DFT results

Calculations on NaLuRuH6 (#216) with PBEsol+SOC yield a theoretical Eg^dir of 2.521 eV.
Calculations on ordered KCuSe0.25S0.75 (#44) (+1.2% biaxial strain in the (010) plane) with r2SCAN (remark: without LO-TO splitting) yield an ω_max(Γ) of 295 cm^-1.
With HSE06, we obtain for SrO2 (strontium peroxide) (#63) (on the lattice of CaO2) a lowest optical phonon frequency at Γ (imaginary shown as negative) of 47.58 cm^-1.
Calculations on Ba2In2O5 (C2/m) with HSE06+BSE yield a n at 589 nm including e–h interaction of 2.198.
Calculations on Cd3In2O6 (R3m) with PBEsol (remark: without LO-TO splitting) yield an ω_max(Γ) of 574 cm^-1.
Calculations on ordered Ga0.75Al0.25Sb (#8) with r2SCAN (remark: without LO-TO splitting) yield an ω_max(Γ) of 329 cm^-1.
Calculations on Ba2Zn3Si (#187) with HSE06 yield a formation energy from the elements of -0.27 eV/atom.
With HSE06, we obtain for WTlOI2Br2 (#12) a theoretical E_gap of 0.00 eV.
With LDA, we obtain for Sr3OS2 (#164) an electron effective mass m* of 0.41 m₀.
With PBE0, we obtain for LiScC (#216) (-1% uniaxial strain along [111]) a theoretical E_gap of 2.34 eV.
With PBEsol, we obtain for In5GaAsPSb4 (#8) (+1% uniaxial strain along [100], other dimensions held) a lowest optical phonon frequency at Γ (imaginary shown as negative) of 31.42 cm^-1.
Calculations on Ir2CuZn5 (#139) (on the lattice of Ni2CuZn5) with SG4 yield a density of electronic states g(E) within roughly 0.2 eV on either side of the Fermi level of 0.383 states/eV per atom.
Calculations on K4Br3Cl (Imm2) with r2SCAN yield a density of 2.070 g/cc, a mean nearest-neighbour distance of 3.181 Å, a unit-cell parameter a of 5.545 Å, a lattice constant b of 12.96 Å, a length of lattice vector c of 9.635 Å and an average distance from Cl to its 5 nearest neighbors of 3.163 Å.
Calculations on SrPdNi4 (#187) with MS-PBEl yield a density of electronic states g(E) within roughly 0.2 eV on either side of the Fermi level of 0.785 states/eV per atom, a spin polarization around the Fermi energy of -63.69 % and a largest local spin magnetic moment μ_spin of 0.657 Bohr magnetons.
Calculations on Ag2MgZnAs2 (P-4m2) with PBEsol yield a density of 6.426 g/cc, a mean nearest-neighbour distance of 2.664 Å, a unit-cell parameter a of 4.368 Å, a length of lattice vector c of 6.165 Å and an avg. NN distance at the Ag site (4 neighbors) of 2.674 Å.
With MACE-MPA-0 (machine-learned potential), we obtain for SiC (silicon carbide) (#136) (+1.6% biaxial strain in the (001) plane) a strain energy per atom of 7.876 meV/atom and an avg. in-plane stress (+ = tension) of 7.052 GPa.